Calculations on HfSeTe [I212121] with vdW-DF3-opt1 yield a calculated band gap of 1.02 eV.

Calculations on Sr2LaMn2O7 [I4mm] (collinear AFM, moments changing sign from one (110) plane to the next) with SOGGA11 yield a calculated band gap of 0.00 eV.

Calculations on FeSi2 [Fm-3m] with HSE06 yield a calculated band gap of 0.00 eV. In experiments on FeSi2 (β, Cmce), the band gap is 0.86 eV (77 K, indirect, optical measurements).

Calculations on Cd4Zn4Se7Te [Pmm2] with evGW@r2SCAN yield a calculated band gap of 1.66 eV.

With r2SCAN, we obtain for NbMnC [P-62m] a calculated band gap of 0.00 eV.

With HSE06+D3(BJ), we obtain for BiSeCl [P21/m] a calculated band gap of 1.69 eV.

Calculations on PbGeSeO6 [P312] with MS2 yield a calculated band gap of 1.89 eV.

Calculations on Cs2Zn2SbP [P-6m2] with HSE06 yield a calculated band gap of 0.42 eV.

With HSE06, we obtain for ZrNbSi2Bi2 [P4mm] (+1.2% axial strain in the [001] direction) a calculated band gap of 0.00 eV.

With TM, we obtain for In3GaP3Sb [Cm] (+1.5% axial strain in the [010] direction) a calculated band gap of 0.00 eV.

With r2SCAN, we obtain for Y2GaAlN4 [C2/m] (+1% axial strain in the [010] direction) a calculated band gap of 1.54 eV.

Calculations on InMnVH6 [P312] with PBEsol yield a calculated band gap of 0.00 eV.

With PBEsol, we obtain for La2PtLi [Pmc21] a calculated band gap of 0.00 eV.

Calculations on Cd4Sb2Se [I4/mmm] with HSE06 yield a calculated band gap of 0.00 eV.

With DD-r2SCANH, we obtain for KHS [Pmc21] a calculated band gap of 6.23 eV.

With HSE06, we obtain for MnFeCo3Ni3 [Cccm] (-2% biaxial strain in the (001) plane) a calculated band gap of 0.00 eV.